First-principles data

With HSE06@PBE, we obtain for BaSrHf2O6 (P4/mmm) (-1% uniaxial strain along [110]) (remark: doubtful: the cells may differ in a second way, such as a distortion that only some of them made, so their differences needn't come from the stated change) a computed energy band gap of 5.34 eV.
In experiments on BC2N (phase not stated), the band gap is 2.0 eV. Calculations on BC<sub>2</sub>N (Pmm2) with HSE06@PBE yield a computed energy band gap of 2.83 eV.
With PBEsol, we obtain for YRu<sub>2</sub>P<sub>2</sub> (I4/mmm) (+1% strain applied along the [001] axis) a computed energy band gap of 0.00 eV.
With PBEsol, we obtain for PdAg3Cu2Sn2 (Pm) (+1% biaxial strain in the (100) plane, other dimensions held) a computed energy band gap of 0.00 eV.
Calculations on GeSi2 (Cm) (+0.75% uniaxial strain along [001]) with mBJ yield a computed energy band gap of 1.06 eV.
Calculations on V2HfMoSe8 (#65) with HSE06 yield a computed energy band gap of 0.00 eV.
With rSCAN, we obtain for MoSTe (P-3m1) (remark: doubtful: the gap is so narrow that the bands may be crossed or inverted) a computed energy band gap of 0.08 eV.
With r2SCAN, we obtain for AgIn (P-3m1) a computed energy band gap of 0.00 eV.